Computed values

Within DFT-PBEsol, Ga,V-codoped polar orthorhombic HfO2 (Pca2₁) with 9.38% Ga and 9.38% V on the cation sites (unstressed, one Hf26Ga3V3O64 special quasi-random structure, single-domain, long axis labelled 1, positive 3 along the polarization relative to the fluorite parent phase) (remark: not checked against measurements; uncertain, as one strain is very soft) is found to have a piezoelectric charge constant d31 of -13.0 pm/V, a piezoelectric charge constant d32 of -2.1 pm/V, a piezoelectric charge constant d15 of -14.7 pm/V and a piezoelectric charge constant d24 of 7.7 pm/V.